Computed values

Task: estimate the phonons alone in r2SCAN, at 300 K result for hexagonal zirconium monophosphide (space group P63/mmc, #194).
Answer: conduction-electron mean free path at room temperature calculated with r2SCAN plus any correction for spin-orbit interaction 9.0 nm and resistivity due to phonon scattering at room temperature, calculated with the r2SCAN functional and any correction for spin-orbit interaction 29.14 micro-ohm cm

Q: What does Boltzmann equation in r2SCAN give for Ba3Al3N5 (space group C2/c, #15)?
A: The r2SCAN BTE coherent share of κ_lat at room temperature is 21.72 % and the mean fractional phonon linewidth ⟨Γ/ω⟩ at room temperature from r²SCAN is 1.7 %.